First-principles data

| Compound | Space group | Case | Method | Remark | Result | measured |
|---|---|---|---|---|---|---|
| orthorhombic MnKFrF5 | Pmmm, #47 | - | DFT-r2SCAN | - | largest spin moment on one atom 3.408 μB | - |
| USSe | Pnma | +1% uniaxial strain along [100] | DFT-HSE06 | - | largest spin moment on one atom 1.914 μB | - |
| tetragonal MnMgRb2F6 | P4/mmm, #123 | +0.5% biaxial strain in the (001) plane | DFT-r2SCAN | not the ground state | largest spin moment on one atom 4.619 μB; energy relative to the unstrained cell 0.163 meV/atom; mean in-plane stress, positive in tension 0.722 GPa | - |
| hexagonal Co3HoB2 | P6/mmm, #191 | - | DFT-PBEsol | - | largest spin moment on one atom 3.744 μB | Co3HoB2 (phase not stated): ordered moment 5.08 μB (for Ho, 4.5 K, neutron diffraction) |